[r²SCAN] molybdenum disilicide (MoSi2) (I4/mmm, No. 139), potassium diffusion via vacancies, substitutional on the Si site, paired with V_Si (remark: this method missed its lab check; may not be converged with the cell's size): activation energy for diffusion with a frozen-in vacancy concentration = 0.34 eV
[r²SCAN] gold grain-boundary diffusion along the CSL Σ5 (210)[001] symmetric tilt boundary in face-centred cubic rhodium (remark: this method missed its lab check): relative energy of substitutional Au, referenced to the most stable Au state there = 0.00 eV, energy of the Au–vacancy complex on Rh sites above the most stable Au configuration there = 1.04 eV, ΔE of the Au interstitial or interstitialcy vs. the most stable Au configuration there = 1.21 eV
[r²SCAN+rVV10] free-standing (010) slab of polar orthorhombic (Pca21) Hf0.5Zr0.5O2 with 6 cation layers, polar axis c, Hf and Zr in alternate planes, 2×1 cell, bare, doped with 2 La for Hf and 1 O vacancy per 53 Å² cell, dopants in the outermost cation layer (remark: not checked against measurements; includes a lasting rearrangement of the host; the k-mesh can miss a band edge): IP (surface near the dopants) = 5.86 eV, IE (face away from the dopants) = 8.07 eV, EEA at the dopant-side face = 1.80 eV, electron affinity Eea of the film face away from the dopants = 4.00 eV, calculated energy band gap (counting any surface states) = 4.1 eV
[DD-PBE0 on HSE06 geometries] α-Al2O3 (R-3c), F on O's site next to N on O's site, charge +1, spin 1/2, about C1 symmetry, nucleus: F with 3 Al at 1.89 to 2.16 Å, part of the defect, 2.66 Å from the atom with the most spin: ¹⁹F isotropic hyperfine interaction A_iso = -12.7 MHz, ¹⁹F axial hyperfine parameter (A∥ − a_iso)/2 = 2.85 MHz, local spin population from Voronoi analysis = -0.001 electrons
[HSE] wurtzite AlN (P63mc), C on N's site next to S on N's site, charge +1, spin 1/2, about Cs symmetry, nucleus: Al with 3 N at 1.88 to 1.90 Å and 1 C at 1.94 Å, 1.94 Å from the atom with the most spin, mean of 2 alike: ²⁷Al quadrupolar coupling constant = -4.55 MHz, asymmetry parameter η = 0.88, local spin population from Voronoi analysis = 0.004 electrons, integrated s spin density inside the atomic PAW sphere = -0.003 electrons, p contribution to the site's PAW-sphere spin magnetisation = -0.004 electrons, d-orbital spin population in the atom's PAW sphere = 0.004 electrons
[r²SCAN+rVV10] a shorted capacitor of monoclinic (P21/c) ZrO2 (001) between Ir(110) electrodes, 8 cation planes thick, clamped to the polar phase's lattice, twofold axis a along the polar phase's long axis, fcc Ir strained to fit the film, abrupt single-domain model, at the wider of its two interfaces (remark: not checked against measurements): areal density of contacts between oxygen in the film and iridium in the electrode = 7.5 per nm², d_min(O_film–Ir_electrode) = 1.99 angstrom, mean separation of film O and electrode Ir atoms in contact across the interface = 2.06 angstrom, areal density of contacts between zirconium in the film and iridium in the electrode = 17.5 per nm², d_min(Zr_film–Ir_electrode) = 2.88 angstrom, mean separation of film Zr and electrode Ir atoms in contact across the interface = 3.21 angstrom
[r²SCAN] niobium disilicide (NbSi2) (P6222, No. 180), lithium diffusion via vacancies, substitutional on the Si site, paired with V_Si: q_Bader(Li) at the transition state = 0.82 e, Li magnetic moment at the saddle point = 0 μB, V_rel (saddle point) = 3.5 Å³, minimum Li-Si distance at the transition state = 2.42 angstrom, minimum Li-Nb distance at the transition state = 2.61 angstrom
[RPBE] zirconium nitride (ZrN) (Fm-3m, No. 225), compressed along the [111] axis, cell otherwise free to relax: compressive Cauchy stress at a compressive strain of 0.8% = 2.38 GPa, compressive Cauchy stress at a compressive strain of 2% = 6.02 GPa, compressive Cauchy stress at a compressive strain of 4% = 12.3 GPa, compressive Cauchy stress at a compressive strain of 6% = 19.1 GPa, compressive Cauchy stress at a compressive strain of 8% = 26.1 GPa, compressive Cauchy stress at a compressive strain of 10% = 32.5 GPa
[PBEsol ΔSCF on HSE06 geometries] layer of (001)-oriented m-HfO2 with an amorphous SiO2 underlayer, Hf atom (bonded to 6 O at 2.02 to 2.24 Å; 2.1 Å from the defect's centre; 4.0 Å into the monoclinic HfO2 from the interface) at an O vacancy (charge -1; spin moment 1 μB; 2.5 Å into the monoclinic HfO2 from the interface) in a stack (remark: atoms' shifts narrowly missed their lab check; one small model of the interface; the frozen core made Hf's shifts 21% too large in test molecules): initial-state Hf 4f binding-energy shift with respect to the mean peak position inside the monoclinic HfO2 without the defect = -0.77 eV
[r²SCAN with half a core hole] non-crystalline Ga-Zn oxide of metal composition Ga:Zn = 1:1, O atom (of those within 4 Å) whose 1s level changes most at an O vacancy (charge +2) (remark: such values missed their lab check; a learned potential made the glass; most sites include a lasting rearrangement of the glass): O K-edge NEXAFS onset shift from the defect-free reference at the same atom, averaged over 5 sites with 3 Ga nearest neighbors = 0.08 eV, O K-edge XAS onset shift vs. the same atom without the defect (mean of the 5 sites with 3 Ga and 1 Zn nearest neighbors) = 0.22 eV, O K-edge XAS onset shift vs. the same atom without the defect (mean of the 7 sites with 1 Ga and 2 Zn nearest neighbors) = -0.50 eV, first-moment (centroid) shift ΔE of the O K-edge absorption versus the same atom in the defect-free host, mean for 36 sites = -0.05 eV, shift in the center of gravity of the O K-edge absorption spectrum relative to the same atom in the defect-free structure, lowest value among 36 sites = -0.59 eV, O K-edge absorption centroid shift relative to the same atom without the defect, maximum over 36 sites = 0.62 eV
[HSE06 on r²SCAN geometries] non-crystalline In-Ga oxide of metal composition In:Ga = 2:1, Ga atom (bonded to 5 O; 2.93 Å from the defect) at interstitial H (charge +1; as a hydroxyl; nearest metals In at 2.4 Å, In at 2.4 Å, In at 2.7 Å, Ga at 2.7 Å and Ga at 2.9 Å) (remark: such values missed their lab check; a learned potential made the glass): ⁷¹Ga NMR quadrupolar coupling parameter C_Q = -11.2 MHz
[HSE06 ΔSCF on r²SCAN+rVV10 geometries] adsorbate-free β-Si3N4(0001), C atom (bonded to 2 F and 2 C; C-F 1.33 Å, C-C 1.57 to 1.58 Å; one of 3 alike) of intact adsorbed octafluorocyclobutane, adsorbate coverage of 0.67 per nm² (remark: not checked against measurements; the surface is metastable, as it has a lower form; at best metastable, as a reacted form is lower; less sure, as electrons probably drifted into a level that the hole pulls down): core-level C 1s binding-energy shift (relative to C bonded to 2 F and 2 C in gaseous C4F8) = -0.19 eV